With rev-vdW-DF2 with spin-orbit coupling, we obtain for a 4-layer MoS₂ slab with the stacking sequence AbA BcB AbA BcB (planes listed from the bottom, A/B/C for anions, doped via symmetric top and back gates, Fermi-Dirac smearing of 300 K, coordinates frozen, lower vacuum potential subtracted from upper, both extrapolated to halfway between the outermost atoms) (remark: the same calculation in r2SCAN+rVV10 missed its lab check) a potential step at an electron density of 3×10¹³ cm⁻² of -32.4 mV.
Calculations on a 3-layer stack of H-MoTe2 in AbA BcB CaC stacking (planes listed from the bottom, A/B/C for anions, doped via symmetric top and back gates, Fermi-Dirac smearing of 300 K, coordinates frozen, lower vacuum potential subtracted from upper, both extrapolated to halfway between the outermost atoms) with r²SCAN+rVV10 (remark: this method missed its lab check) yield a potential step at an electron density of 3×10¹³ cm⁻² of -24.8 mV.